At the r2SCAN+rVV10 level, polar orthorhombic (Pca21) HfO$_{2}$ with Y on 6.25% of the cation sites and compensating vacancies on 1.56% of the O sites ((001)-oriented film at +2% biaxial strain, single Hf$_{30}$Y$_{2}$O$_{63}$ special quasirandom structure) (remark: not checked against measurements) shows an a-axis lattice constant of 5.350 Å, a cell parameter b of 5.135 Å and a cell parameter c of 5.015 Å.